At the PBEsol ΔSCF on r2SCAN+rVV10 geometries level, a C atom (in C4F6; bonded to 2 C and F) of reacted hexafluorobutadiene (turned into C5H3F6 (with CH3 from the slab, on Si)) on α-cristobalite SiO2(101) with 2.4 OSiMe3 and 2.4 OH per nm² (coverage 0.61 per nm²) (remark: its lab check passed, but had no case like this; one of several forms of this termination; other products may be lower) shows a binding energy E_b of the carbon 1s level with respect to the vacuum level of the surface without adsorbates (calibrated to one measured line) of 292.30 eV.